Calculated properties

r²SCAN gives a Ga atom (neighbours O at 1.77, 1.85, 1.89 and 1.91 Å; nearest metal Ga at 2.98 Å; 2.09 Å from the defect) at an O vacancy (charge +2; the missing O was bonded to 1 In and 2 Ga; nearest metals Ga at 1.6 Å, Ga at 2.1 Å, In at 2.3 Å, In at 3.3 Å and Zn at 3.6 Å) in amorphous InGaZnO₄ generated with a cooling rate of 270 K/ps (remark: not checked against measurements; a learned potential made the glass; includes a lasting rearrangement of the glass; without the cell's charged background, about 0.2 eV higher per unit of positive charge; with the core hole its sign may differ) an initial-state gallium 1s core-electron binding energy minus its mean value in the film without defects of 0.30 eV and an initial-state ΔBE(Ga 1s) vs. the same atom without the defect of 0.59 eV.